Simulation summary

crystal	case	theory	remark	E_final − [E(isolated neutral passivated site) + E(HF, gas)] [eV]
SiO2 on biaxially strained Si0.5Ge0.5(001) (in-plane lattice constant of Si)	Si dangling bond (backed by two Si and one Ge, a centre of the Pb family) near the interface, 0.9 Å into the Si0.5Ge0.5 from interface 1, total charge 0, reaction: Si-H + HF → Si-F + H2	r2SCAN+rVV10	one path at one site in one model; the products have a lower arrangement; not checked against measurements	-0.96